DFT results

ordered MgSe0.75Te0.25 (0 1 0) surface (space group Cm), slab thickness = 4.3 Å by HSE06+D3(BJ) => calculated electronic band gap 3.85 eV
ordered Hf0.5Zr0.5O2 (1 0 0) surface (space group Pmmn), slab thickness = 3.6 Å by DFT-PBEsol => mean nearest-neighbour distance 1.979 Å, film thickness t from the outermost nuclear positions 1.901 Å, shortest interatomic distance 1.969 Å
TiIrO4 (space group Cmmm), iridium-site indium (In_Ir), substituted fraction x = 1/4 by PET-OMAD-S (machine-learned potential) => ΔE_sub -1.70 eV
FeNiB2 (space group P2_1/m) by DFT-PBEsol => cell length a 3.924 Å, b-axis length 3.016 Å, unit cell dimension c 5.200 Å, crystallographic density D_x 7.349 g/cm^3, mean nearest-neighbour distance 1.945 Å, β (conventional cell) 91.60 deg
AlN (10-10) surface, slab thickness = 8.1 Å by DFT-PBEsol (remark: doubtful: it includes the strain energy of another functional's geometry) => surface energy σ 2.28 J/m²
AlIn2Ga9Se3S9 (space group P31m) by PBE+D3(BJ) => hole conductivity effective mass (directional harmonic mean) 0.375 m0, energy relative to the composition-weighted average of InGa3SeS3 and AlGa3SeS3 in their P3m1 forms -7.549 meV/atom
wurtzite InN (space group P63mc) by DFT-PBEsol => cell length a 3.538 Å, unit cell dimension c 5.718 Å; vs experimental value: a = 3.548 Å (hexagonal, unstrained)
MgHgZnTe3 (space group Imm2) by HSE06@PBE => calculated smallest valence-to-conduction band gap at the same k-point 1.508 eV
PtPdSi (space group I-4m2), ε_biaxial = +3%, strain plane (001) by DFT-PBEsol => cell length a 4.125 Å, unit cell dimension c 5.499 Å
TiMo3C2N2 (space group P-3m1) by DFT-r2SCAN => formation energy -0.66 eV/atom
CuPt-ordered GaP0.5As0.5 (11-20) surface, slab thickness = 4.0 Å by PBE0@PBE => VBM depth below vacuum 6.19 eV
TeSe (space group C2), neutral tellurium-site vacancy (V_Te) (site 2 of 2), 36-site supercell, μ_Se at the Se-rich limit by PBE+D3 (remark: doubtful: it includes the strain energy of another functional's geometry) => energy of formation 1.07 eV
MoSTe (space group R3m), sheet, 1 layer by r2SCAN+D3(BJ) => average electron effective mass 0.64 m0
H4MgCdO4 (space group C2/m), atomically thin sheet, 1-layer slab by r2SCAN+D3(BJ) => average electron effective mass 0.55 m0
InCu7O4 (space group C2/m), neutral In interstitial, 36-atom cell, from the pure elements by DFT-r2SCAN => energy of formation 1.19 eV
Ti3Cr3Al2C4 (space group P3m1), titanium-site niobium (Nb_Ti) (site 3 of 3), with 11.1% niobium by DFT-PBE => average DOS within approximately ±0.4 eV of the Fermi level 0.629 states/eV per atom, electron spin polarization in an energy window around E_F 27.67 %, net magnetic moment of the simulation cell (spin only) 9.565 Bohr magnetons, largest single-site spin moment (m_max) 1.501 Bohr magnetons